Computed values

r²SCAN with HSE06 band edges predicts that a substitutional Tm impurity at the Cu site in CuGaTeS (space group Cc, no. 9) (in the growth that favours it most) (remark: further charges may be stable) has a formation energy with the Fermi level at midgap of 2.92 eV.

r²SCAN+rVV10 gives the (20-21) surface of SrMn2Sb2 (space group P-3m1) (ending in half a plane of Sr over Mn, from the bulk band edges) an EA of 2.90 eV.

HSE06 predicts that an As-on-Cd antisite defect (AsCd) in chalcopyrite CdGeAs2 has a (0/+1) defect level above the top of the valence band of 0.52 eV and a (0/+1) defect level below the bottom of the conduction band of 0.00 eV.

r²SCAN predicts that the (110) surface of L12 ZrAl3 (space group Pm-3m) (ending in half a plane of ZrAl over 2 Al) has a mean tensile surface stress (τ11 + τ22)/2 of 2.1 N/m.

r²SCAN predicts that a (10-2)-oriented Sn3P2O8 surface (space group #14) (terminated by O over O and 2 Sn) has a surface energy per unit area of 0.18 J m⁻².

r²SCAN+rVV10 predicts that a small hole polaron in GaZnLa3Se7 (space group #173) (remark: no self-trapped carrier was found) has a polaron self-trapping energy of 0.00 eV.

r²SCAN+rVV10 gives a (111)-oriented HgRbSbSe3 surface (space group #14) (terminated by RbHgSe over Se, from the bulk band edges) an ionization potential of 4.89 eV.

r²SCAN with HSE06 band edges predicts that a Cr-on-Tb substitution (CrTb) in Tb2S3 (space group #62) (growth environment most conducive to this defect, lattice site 4c (0.19, 0.25, 0.5)) has an E_f(q = +2, EF = E_VBM) of 0.92 eV.

r²SCAN predicts that a (100)-oriented Sr13Si14O surface (space group #12) (terminated by 2 Sr over Sr) has an outward displacement of the outermost Sr atoms relative to the slab centre of -0.06 Å.

HSE06 predicts that a (10-1)-oriented AuYCaTe3 surface (space group #11) (terminated by Ca over Te, from the bulk band edges) has an ionization potential of 4.04 eV.

r²SCAN with HSE06 band edges gives a Si-on-Ge antisite defect (SiGe) in zinc-blende GeSi (at the chemical potential limit most favorable to the defect) an E_f(q = 0, EF = E_VBM) of -0.01 eV.

HSE06 predicts that a Nd-on-Hg substitution (NdHg) in Cd2HgS3 (space group #36) (remark: 4f levels left out) has a (0/+1) defect level above the top of the valence band of 1.60 eV and a (0/+1) defect level below the bottom of the conduction band of 0.01 eV.